formula, space group, method, result
Sr2AuN, "Cmcm, No. 63", DFT-r2SCAN, Sr-projected mean phonon frequency 126 cm⁻¹; Au-projected mean phonon frequency 48 cm⁻¹; N-projected mean phonon frequency 315 cm⁻¹
LaMgCuP2, "P3m1, No. 156", DFT-r2SCAN, La-projected mean phonon frequency 116 cm⁻¹; Mg-projected mean phonon frequency 259 cm⁻¹; Cu-projected mean phonon frequency 95 cm⁻¹; P-projected mean phonon frequency 253 cm⁻¹
Ca2CuRuO6, P21/c, DFT-r2SCAN, centroid of the phonon DOS 328 cm⁻¹; Debye temperature ΘD based on the mean phonon frequency ⟨ω⟩ 630 K; width of the largest phonon bandgap 20 cm⁻¹; zero-point vibrational energy (ZPVE) 61.1 meV atom⁻¹; cv at 298 K 0.584 J g⁻¹ K⁻¹
BaFe2OS2, "Pmmn, No. 59", DFT-r2SCAN, Ba-projected mean phonon frequency 93 cm⁻¹; Fe-projected mean phonon frequency 182 cm⁻¹; O-projected mean phonon frequency 379 cm⁻¹; S-projected mean phonon frequency 235 cm⁻¹
LiMoRuGa, F-43m, DFT-r2SCAN, Li-projected mean phonon frequency 436 cm⁻¹; Mo-projected mean phonon frequency 193 cm⁻¹; Ru-projected mean phonon frequency 188 cm⁻¹; Ga-projected mean phonon frequency 178 cm⁻¹
CoMnAsO6, "C2/c, No. 15", r2SCAN+U, Co-projected mean phonon frequency 216 cm⁻¹; Mn-projected mean phonon frequency 357 cm⁻¹; As-projected mean phonon frequency 298 cm⁻¹; O-projected mean phonon frequency 499 cm⁻¹
CoMnSeO6, "C2/c, No. 15", r2SCAN+U, Co-projected mean phonon frequency 366 cm⁻¹; Mn-projected mean phonon frequency 243 cm⁻¹; Se-projected mean phonon frequency 318 cm⁻¹; O-projected mean phonon frequency 504 cm⁻¹
Bi3ScO6, R-3, DFT-r2SCAN, Bi-projected mean phonon frequency 103 cm⁻¹; Sc-projected mean phonon frequency 269 cm⁻¹; O-projected mean phonon frequency 338 cm⁻¹